Calculations on an O atom (bonded to 4 Zn; 3.21 Å from the defect) at an O vacancy (charge 0; the missing O was bonded to 1 In, 1 Ga and 1 Zn; nearest metals Ga at 1.7 Å, Zn at 1.8 Å, In at 2.4 Å, Zn at 3.2 Å and In at 3.4 Å) in amorphous-phase InGaZnO4 with r2SCAN (remark: not checked against measurements; a learned potential made the glass; with the core hole its sign may differ) yield an O 1s binding energy shift in the initial-state approximation, relative to the O mean in the pristine film of -0.25 eV and an O 1s binding energy shift without final-state effects, relative to the same atom in the absence of the defect of -0.05 eV.
Calculations on a Si atom (in Cl4Si2; bonded to 2 Cl and Si, and to O of the surface; one of 2 alike) of reacted Si2Cl6 (split into Cl4Si2 (on O and Zr) and 2 × Cl (on Zr)) on clean monoclinic ZrO2(-111) surface (adsorbed at a surface density of 0.75 × 10¹⁴ per cm²) with HSE06 ΔSCF on r²SCAN+rVV10 geometries (remark: not checked against measurements; other products may be lower) yield a BE(Si 2p3/2) − BE(Si 2p3/2, Si bonded to 3 Cl and Si in Si2Cl6 gas) of -1.34 eV.
With HSE06 ΔSCF, we obtain for an O atom (bonded to 1 Ga at 1.83 Å, 2 Zn at 2.02 to 2.17 Å and 1 In at 2.24 Å; 6.6 Å into the amorphous InGaZn4O7 from the interface) in a stack of a-HfO2/a-InGaZn4O7 stack (remark: atoms' shifts narrowly missed their lab check; one small model of the interface) an O 1s binding energy shift relative to the average inside the amorphous InGaZn4O7 of 0.19 eV.
With r²SCAN+rVV10, we obtain for coherently strained Zn on Cu(111) an in-plane biaxial strain relative to the film's own bulk hcp (0001) (positive = tensile) of -3.0 %.
With HSE06 on r²SCAN+rVV10 geometries, we obtain for perovskite CaZrO3 ((001) film at -1% biaxial strain, space group P21/m) (remark: not checked against measurements) a calculated band gap of 5.69 eV.
Calculations on the gas-phase reaction P(OEt)3 → P(OH)(OEt)2 + C2H4 with transition-state theory on CCSD(T)//PBE0-D3(BJ) (remark: not checked against measurements) yield a log10(k∞/s⁻¹) at 200 °C of -14.9, a log10(k∞/s⁻¹) at 300 °C of -10.0 and a log10(k∞/s⁻¹) at 400 °C of -6.4.
Calculations on the aqueous cleavage of the Si-O bond of Si(OSi(OH)3)(OH)2-OSi(OH)3 (a cluster model of SiO2) by H3PO4 (3 further explicit waters, etchant at 1 mol/L, associative path) with PBE0-D3(BJ)/SMD//B3LYP-D4 (remark: this method missed its lab check) yield a maximum Gibbs energy rise from the reactants or any minimum to a later transition state at 25 °C of 60.7 kJ mol⁻¹ and a log10 of the pseudo-first-order Eyring rate constant per bond in s⁻¹ at 25 °C and 1 mol/L etchant of 2.2.
Calculations on the reaction Si-O + H2 → Si-H + H-O of one molecule with one Si-O bond in amorphous SiO2 with one OH group per six Si atoms (Si36O75H6 model) (at a typical Si–O–Si linkage of 131°, breaking bond 1.62 Å, target Si bonded to 4 O, leaving O to 2 Si) with rev-vdW-DF2 on r²SCAN+rVV10 geometries (remark: barely checked against measurements; the glass is a bond-switching model; probably about 0.2 eV too low, to judge by coupled cluster on molecules) yield a transition-state energy relative to the gas-phase molecule and pristine glass of 2.53 eV and an Ea (from the molecule's lowest state next to the bond) of 2.06 eV.